Computed values

compound	symmetry	case	theory	density of states within about 0.2 eV of the Fermi level [states/eV per atom]
Pt4Pd3In	I4/mmm	on the lattice of Pt4Pd3Al	r²SCAN	1.122